Simulation summary

Within GGA-PBE, monoclinic TaNbMo$_{2}$Ir$_{4}$Si$_{4}$ in Pm (remark: doubtful) is found to have a formation energy per atom of -0.7 eV per atom. the zinc-blende SiC(110) surface (7.7 Å slab, dangling bonds saturated with H) was studied in HSE06@PBE, where its E$_{vac}$ − E$_{VBM}$ equals 5.7 eV.